compound; symmetry; theory; result
tetragonal V₃Mo₅; P4/mmm; SevenNet-0 (machine-learned potential); "arithmetic mean of the Voigt and Reuss shear moduli 14.59 GPa; E_Hill 42.88 GPa; single-crystal elastic constant C11 313.8 GPa; single-crystal elastic constant C12 197.0 GPa; single-crystal elastic constant C13 200.0 GPa; single-crystal elastic constant C33 310.8 GPa"
hexagonal LiZr₃; P6₃/mmc; PET-OMAD-S (machine-learned potential); "arithmetic mean of the Voigt and Reuss shear moduli 29.81 GPa; E_Hill 78.58 GPa; single-crystal elastic constant C11 118.5 GPa; single-crystal elastic constant C12 53.69 GPa; single-crystal elastic constant C13 49.11 GPa; single-crystal elastic constant C33 108.0 GPa"
SrCa2As2; P-3m1; PET-OMat-S (machine-learned potential); "arithmetic mean of the Voigt and Reuss shear moduli 20.62 GPa; E_Hill 51.96 GPa; single-crystal elastic constant C11 67.48 GPa; single-crystal elastic constant C12 28.78 GPa; single-crystal elastic constant C13 24.93 GPa; single-crystal elastic constant C33 42.50 GPa"
tetragonal ScGa₂AlN₄; P4̄m2; MACE-MPA-0 (machine-learned potential); "arithmetic mean of the Voigt and Reuss shear moduli 65.37 GPa; E_Hill 171.3 GPa; single-crystal elastic constant C11 310.3 GPa; single-crystal elastic constant C12 52.04 GPa; single-crystal elastic constant C13 117.9 GPa; single-crystal elastic constant C33 175.6 GPa"
chalcopyrite MgSiAs2; I-42d; PBEsol; "arithmetic mean of the Voigt and Reuss shear moduli 26.99 GPa; E_Hill 70.79 GPa; single-crystal elastic constant C11 99.42 GPa; single-crystal elastic constant C12 45.86 GPa; single-crystal elastic constant C13 53.19 GPa"
MgCdZnSe3; Imm2; PET-MAD-S 1.6 (machine-learned potential); "arithmetic mean of the Voigt and Reuss shear moduli 20.46 GPa; E_Hill 54.25 GPa; polycrystalline Poisson's ratio ν (Hill average) 0.326; isotropic aggregate VP 4.104 km s⁻¹; polycrystalline shear wave velocity 2.086 km s⁻¹; Debye temperature derived from elastic moduli 235.4 K"
Na2LiP; P63/mmc; PET-MAD-S 1.6+D3(BJ) (machine-learned potential); "arithmetic mean of the Voigt and Reuss shear moduli 25.49 GPa; E_Hill 60.54 GPa; single-crystal elastic constant C11 75.86 GPa; single-crystal elastic constant C12 17.76 GPa; single-crystal elastic constant C13 9.85 GPa; single-crystal elastic constant C33 65.72 GPa"
Sc3GaN4; Cmmm; PBEsol; "arithmetic mean of the Voigt and Reuss shear moduli 136.0 GPa; E_Hill 335.8 GPa; polycrystalline Poisson's ratio ν (Hill average) 0.235; isotropic aggregate VP 8.855 km s⁻¹; polycrystalline shear wave velocity 5.213 km s⁻¹"
tetragonal Li₂ScGaSe₄; I4̄; PBEsol; "arithmetic mean of the Voigt and Reuss shear moduli 10.43 GPa; E_Hill 28.45 GPa; single-crystal elastic constant C11 43.08 GPa; single-crystal elastic constant C12 27.51 GPa; single-crystal elastic constant C13 32.08 GPa"
trigonal Ga₄P₂AsSb; P3m1; PBEsol; "arithmetic mean of the Voigt and Reuss shear moduli 38.75 GPa; E_Hill 97.80 GPa; single-crystal elastic constant C11 122.4 GPa; single-crystal elastic constant C12 48.25 GPa; single-crystal elastic constant C13 30.90 GPa; single-crystal elastic constant C33 151.7 GPa"
trigonal SnSi₅C₆; P31m; PET-MAD-S 1.6 (machine-learned potential); "arithmetic mean of the Voigt and Reuss shear moduli 157.8 GPa; E_Hill 374.1 GPa; single-crystal elastic constant C11 434.2 GPa; single-crystal elastic constant C12 106.7 GPa; single-crystal elastic constant C13 58.50 GPa; single-crystal elastic constant C33 469.4 GPa"
Ir5InAl4; P4/mmm; PET-MAD-S 1.6 (machine-learned potential); "arithmetic mean of the Voigt and Reuss shear moduli 103.1 GPa; E_Hill 263.2 GPa; single-crystal elastic constant C11 337.4 GPa; single-crystal elastic constant C12 109.3 GPa; single-crystal elastic constant C13 149.4 GPa; single-crystal elastic constant C33 280.2 GPa"